First-principles data

formula; space group; system; theory; remark; result
initially bare Ag(111), after adsorbing 1.2 I per nm²; -; 0.86 nm² cell; RPBE//r²SCAN+rVV10; r2SCAN+rVV10 missed its lab check on level shifts; "surface work function 4.46 eV; Δφ vs. the unmodified surface 0.20 eV"
rhodium aluminide (RhAl); Pm-3m; freestanding 4-nm-thick (110)-oriented thin film, 19 atomic layers; PBEsol on rescaled r²SCAN geometries; this method missed its lab check on elements' work functions; WF 4.98 eV
pseudomorphic Mo on Rh(100); -; 2 monolayers; r²SCAN+rVV10; -; "workfunction 4.64 eV; minimum interatomic distance between the first monolayer and substrate Rh 2.67 Å; Bader atomic charge averaged over the first layer 0.47 e; top-layer spin magnetic moment per atom (Hirshfeld, absolute value) 0.00 μ_B; ε_d − E_F (top layer) -0.19 eV"
an adlayer of atomic O on Al-terminated Al3Ta(110); -; 1.4 nm² cell; rev-vdW-DF2; "the surface itself rearranges; lies above a mixture of thinner and denser layers in rev-vdW-DF2; may be far too high, as forms that rebuild the surface were set aside"; "Φ(θ = 17.2 nm⁻²) 4.64 eV; mean Bader charge per adsorbate at 17.2 per nm² -1.64 e"
an adlayer of dmpd on Ru(10-11); -; 0.93 nm² cell, dmpd: 2,4-dimethylpentadienyl; rev-vdW-DF2; a forced packing, past saturation; "Φ(θ = 3.2 nm⁻²) 3.46 eV; mean Bader charge per adsorbate at 3.2 per nm² -0.54 e"
pseudomorphic Os on Fe(110); -; 1 monolayer; r²SCAN+rVV10; -; "workfunction 5.52 eV; minimum interatomic distance between the first monolayer and substrate Fe 2.57 Å; Bader atomic charge averaged over the first layer -0.26 e; top-layer spin magnetic moment per atom (Hirshfeld, absolute value) 0.29 μ_B; ε_d − E_F (top layer) -2.06 eV"
C adatom overlayer on Mo(111); -; 1.2 nm² cell; rev-vdW-DF2; -; "Φ(θ = 0.8 nm⁻²) 4.30 eV; mean Bader charge per adsorbate at 0.8 per nm² -1.20 e"
pseudomorphic Mo on monolayer MoS2; -; 1 monolayer; r²SCAN+rVV10; -; "workfunction 4.41 eV; minimum interatomic distance between the first monolayer and substrate S 2.31 Å; Bader atomic charge averaged over the first layer 0.55 e; top-layer spin magnetic moment per atom (Hirshfeld, absolute value) 0.00 μ_B; ε_d − E_F (top layer) -0.40 eV"
epitaxial Nb strained to the in-plane lattice of V(100); -; 1 monolayer; r²SCAN+rVV10; the slab's magnetism may be an artefact; "workfunction 4.33 eV; closest film–substrate contact to V, first film layer 2.58 Å; Bader atomic charge averaged over the first layer -0.22 e; top-layer spin magnetic moment per atom (Hirshfeld, absolute value) 0.01 μ_B; ε_d − E_F (top layer) 0.68 eV"
epitaxial Fe strained to the in-plane lattice of Ir(100); -; 1 monolayer; r²SCAN+rVV10; -; "workfunction 4.57 eV; minimum interatomic distance between the first monolayer and substrate Ir 2.63 Å; Bader atomic charge averaged over the first layer 0.40 e; top-layer spin magnetic moment per atom (Hirshfeld, absolute value) 3.17 μ_B; ε_d − E_F (top layer) -1.39 eV"
Co; Fm-3m; free-standing 0.49 nm thick (110) film, 4 atomic layers; RPBE on rescaled PBEsol geometries; this method missed its lab check on elements' work functions; WF 4.18 eV
OH-covered Co/Si-terminated CoSi(100); -; 1.17 nm² cell; rev-vdW-DF2; "the surface itself rearranges; at best metastable in rev-vdW-DF2; lies above a mixture of thinner and denser layers in rev-vdW-DF2"; "Φ(θ = 10.2 nm⁻²) 4.38 eV; mean Bader charge per adsorbate at 10.2 per nm² -0.73 e"